crystal, theory, remark, Si-C distance in the transition state (breaking bond) [Å], magnitude of the transition state's imaginary frequency (rigid slab) [cm-1], net Bader charge on the adsorbate in the transition state [e], zero-point correction to the forward barrier [eV]
dissociation of adsorbed cyclo[CH(SiH3)CHCHCHCH] into adsorbed Cp and SiH3 on the Si-terminated (10-11) surface of hexagonal MoSi2, rev-vdW-DF2, the surface itself rearranges, 2.38, 316, -0.93, -0.10